Simulation summary

Crystal & Case & Theory & Remark & Average ICOHP of the H-Ta bonds for added H coordinated to 2 Ta [eV] & Mean BO(H–Ta) by ICOBI, added H bonded to 2 Ta \\
\hline
clean (100) surface of cubic TaN after uptake of 20.8 H atoms/nm² & surface unit cell of 0.77 nm² & r2SCAN+rVV10 & a rebuilt layer, which a real surface needn't reach; from a provisional projection; r2SCAN+rVV10's magnetism here may be an artefact; the slab may be too thin; the starting surface has a lower form & -2.44 & 0.39 \\